DFT results

* 12.5 cat.% Al-doped monoclinic (P21/c) ZrO2 with charge-compensating vacancies on 3.12% of the oxygen sites and the dopants filling consecutive cation planes perpendicular to the c axis of the polar phase, stress-free, Zr28Al4O62 cell: HSE06 (remark: the monoclinic phase is strongly distorted) direction-averaged clamped-strain static permittivity 18.6, lowest principal clamped static permittivity ε^S 16.1, intermediate principal static dielectric constant at constant strain 18.5, highest principal component of the static clamped-strain permittivity 21.3
* interstitial H in amorphous In-Ga-O with an In/Ga atomic ratio of 1/1, 180-atom sample no. 3: DD-PBE0 + transition-state theory with r²SCAN prefactors (remark: a learned potential made the glass; the activation energy is too high, to judge by measurements) log10 of the diffusion pre-exponential factor D_0 in cm²/s, charge state +1, 100 to 400 °C -0.7
* trigonal tin(IV) sulfide in #164, 1T polytype, in shear on (0001) along [2-1-10], other stresses relaxed: r²SCAN+rVV10 (remark: the indices depend on the axes' setting, which may be turned 180° about c from the usual one) minimum eigenvalue of the acoustic tensor at 6.1% shear strain 1.3 GPa
* amorphous gallium-zinc oxide (5:1 Ga:Zn), O atom (bonded to 2 Ga and 1 Zn at 1.84 to 1.99 Å), defect-free, quenched sample 4: LAK on r²SCAN geometries (remark: such values missed their lab check; a learned potential made the glass) NQCC C_Q for ¹⁷O 5.80 MHz
* tetragonal hafnium orthosilicate in #141, vacancy–F complex (VO–FO), charge -1, atom: O with 1 Si at 1.75 Å and 2 Hf at 2.10 to 2.21 Å, 4.8 Å from the defect: r²SCAN ΔSCF (remark: such values missed their lab check) initial-state term of ΔE_B(O 1s) (defective minus perfect crystal) -0.86 eV
* a 2-atom Re cluster on bare cubic TaN(100), distorted, lowest heaped or upright form: PBEsol (remark: a soft, vacancy-free slab, unlike the real crystal) smallest Re-Re separation within the cluster 2.18 Å, minimum distance to surface N atoms 2.17 Å, q_B(cluster) 0.01 e, cluster-projected net spin moment, Hirshfeld scheme 1.9 μB, E_adh, frozen free-cluster reference (positive = bound) 3.97 eV
* Si0.5Ge0.5(100) with the buckled-dimer p(2×2) reconstruction, originally bare, with an adsorbed Cl density of 6.5 atoms nm⁻², 1.23 nm² cell: r²SCAN+rVV10 (remark: from a provisional projection; one random arrangement of the alloy) mean ICOHP of the intact back bonds to Ge, Si before the modification (surface Ge bonded to 1 Cl of the added atoms) -4.74 eV, mean ICOHP of the intact back bonds to Ge, Si after the modification (surface Ge bonded to 1 Cl of the added atoms) -5.08 eV
* monolayer CuYP2S6 in the CuInP2S6 structure, in a form with no polar shift, on the polar form's lattice: PBEsol (remark: not checked against measurements) energy difference from the polar phase 144.36 meV per 10-atom cell
* orthorhombic dimolybdenum carbide in #60, Cd diffusion via vacancies, on Mo's site, paired with a vacancy of Mo, axes a < c < b: r2SCAN q_Bader(Cd) at the transition state 0.43 e, local magnetic moment on Cd in the transition state 0 μB, transition-state relaxation volume -3.3 Å^3, closest Cd-C contact in the saddle-point configuration 2.28 Å, closest Cd-Mo contact in the saddle-point configuration 2.85 Å
* a free-standing (110) film of 4 cation layers cut from rutile (P42/mnm) GeO2, 2×1 cell, with 1 × (O added as a peroxide) on each face per 36 Å² cell: r²SCAN+rVV10 (remark: not checked against measurements; rough) ΔE(S→T) 3.1 eV
* orthorhombic dinickel silicide in #62, Ta dopant on a Ni site (TaNi), the lowest of the inequivalent sites, rich limits set by the pure elements or spontaneous vacancies, ignoring other compounds: r2SCAN (remark: not checked against measurements) solution energy of Ta under Ni-rich conditions, relative to bulk Ta 1.17 eV, solution energy of Ta under Si-rich conditions, relative to bulk Ta 0.38 eV
* tetragonal Nb4N3 in #139, Fe diffusion via vacancies, on Nb's site, paired with a vacancy of Nb: r2SCAN (remark: this method missed its lab check) E_a for diffusion at constant c_v 3.34 eV
* wurtzite-type ZnS with calcium substituted on 4.17% of the cation sites, stress-free, one quasi-random Zn46Ca2S48 cell, lowest unconstrained path found for polarization reversal in 48 formula units: PBEsol (remark: not checked against measurements) ferroelectric switching barrier 72.4 meV per formula unit
* otherwise clean AlN(10-10), reaction Ga(CH3)3(g) + NH2* → NH(Ga(CH3)2)* + CH4(g) (exchange with a surface group; the two bonds swap partners) at a surface Al atom, a neighbouring N bears H, 1.23 nm² cell: transition-state theory on ωB97M-V//r²SCAN+rVV10 (remark: not checked against measurements; other bonds change too; the reference surface relaxed to a lower form; the surface rearranged as it relaxed) log10(rate/s⁻¹) per free site from the gas at 1 Torr, 1100 °C 3.6, log10(rate/s⁻¹) per free site from the gas at 1 Torr, 1350 °C 3.1, log10(rate/s⁻¹) per free site from the gas at 1 Torr, 1600 °C 2.7
* BP:Se (F-43m, N_Se = 6.7×10²⁰ cm⁻³, 1.56% of P sites), periodic array of neutral dopants, at the undoped r2SCAN lattice: r2SCAN (remark: not checked against measurements) mean Δa/a_0 (free cell) 0.089 %, Δa/a per unit doping concentration 1.34 Å^3, computed E_g(strained) − E_g(unstrained) for the dopant-induced lattice strain alone 0.004 eV
* one Re atom on free-standing monolayer 1H-MoS2 with two neighbouring empty S columns: HSE06+rVV10 on r²SCAN+rVV10 geometries (remark: the same calculation in r2SCAN+rVV10 missed its lab check) ΔE_TS for atom permeation, referenced to the gas-phase atom -4.01 eV